At the PBEsol ΔSCF on r2SCAN+rVV10 geometries level, a Cl atom (bonded to Mo; one of 2 alike) of intact adsorbed MoO2Cl2 on Si(100)-(2×1) with every dimer capped by one NH₂ and one H, the NH₂ groups aligned on one side of the row (coverage 0.85 × 10¹⁴ cm⁻²) (remark: not checked against measurements; at best metastable, as a reacted form is lower) shows a Cl 2p3/2 core-electron binding energy shift (ΔCEBE) relative to Cl bound to Mo in an isolated MoO₂Cl₂ molecule of -4.01 eV.
According to r2SCAN ΔSCF on r2SCAN+rVV10 geometries, a Cl atom (bonded to Si, and to Ru of the surface; Cl-Si 2.20 Å, Cl-surface Ru 2.56 Å) of intact adsorbed Si2Cl6 on (2×2)-O/Ru(0001) (0.25 ML, hcp hollow) (coverage 0.99 × 10¹⁴ cm⁻²) (remark: not checked against measurements; at best metastable, as a reacted form is lower) has a Cl 2p3/2 core-electron binding energy shift (ΔCEBE) relative to Cl bound to Si in an isolated Si₂Cl₆ molecule once the adsorbate-free substrate's work function is added of -2.20 eV, an initial-state contribution to the Cl 2p3/2 core-level shift relative to Cl bonded to Si in gas-phase Si₂Cl₆, with the work function of the adsorbate-free surface added of 0.39 eV and a core-hole screening part of the Cl 2p3/2 CLS relative to Cl bonded to Si in an isolated Si₂Cl₆ molecule, with the pre-adsorption surface work function added to the binding energy of -2.59 eV.
According to HSE06 ΔSCF on r2SCAN+rVV10 geometries, a Cl atom (in Cl3Si; bonded to Si, and to Hf of the surface; one of 2 alike) of the adsorbed product of the step O-H* + SiCl4 → O-SiCl3* + HCl on OH-terminated m-HfO₂(1̄11) (terminal OH: 2.3 nm⁻², bridging OH: 2.3 nm⁻²) (coverage 0.76 × 10¹⁴ cm⁻²) (remark: not checked against measurements; the product may have lower forms) has a Cl 2p3/2 core-electron binding energy shift (ΔCEBE) relative to Cl bound to Si in an isolated SiCl₄ molecule of -2.30 eV.
According to PBEsol ΔSCF on r2SCAN+rVV10 geometries, a Cl atom (bonded to Al) of intact adsorbed AlMeCl2 on pristine iridium (111) substrate (coverage 0.98 × 10¹⁴ cm⁻²) (remark: not checked against measurements) has a core-level Cl 2p3/2 binding-energy shift (relative to Cl bonded to Al in gaseous AlMeCl2, after adding the adsorbate-free surface's work function) of -1.97 eV.